DFT results

Ca4PbO5 in C2/m was studied in r2SCAN+rVV10, where its magnetic moment equals 0.00 μB per atom.
Within r²SCAN, LiBa$_{4}$HgTlF in P4/nmm is found to have an E$_{form}$ of -1.06 eV per atom.
Within r2SCAN+U, KCuCrF$_{6}$ in P4mm is found to have an E$_{form}$ of -2.65 eV per atom.
Within r2SCAN+rVV10, ThTiF$_{8}$ in P4/nbm is found to have a volume per atom of 14.3 A^3/atom.
Within r²SCAN, RbKPd in P6$_{3}$/mmc is found to have an E$_{form}$ of 0.11 eV per atom.
Within r²SCAN, LiTaOsSn in F$\bar{4}$3m is found to have a volume per atom of 15.8 A^3/atom.
Within PBEsol, quasi-harmonic to first order, Cs$_{2}$MgHgF$_{6}$ in Fm$\bar{3}$m is found to have an orientationally averaged linear TEC α at room temperature (GGA-PBEsol) of 20.6 10⁻⁶/K, a mode-averaged Grüneisen parameter at room temperature calculated with the PBEsol functional of 1.64 and a PBEsol temperature derivative of pressure at constant volume at room temperature of 3.76 MPa/K.
Within r²SCAN, K4Ge2Os2O11 in R-3m is found to have a magnetic moment of 0.00 μB per atom.